Calculated properties

NdPt3B2 (P6/mmm)
functional: r²SCAN
heat of formation: -0.60 eV per atom

Zn2Hg3Ca2F10 (P-1)
functional: r²SCAN
heat of formation: -2.66 eV per atom

KSbO2 (Ama2)
functional: r2SCAN+rVV10
heat of formation: -1.56 eV per atom

barium pernitride (C2/m)
functional: r2SCAN+D3
heat of formation: -0.67 eV per atom
measured: BaN2 (C2/c): formation enthalpy = -172 kJ/mol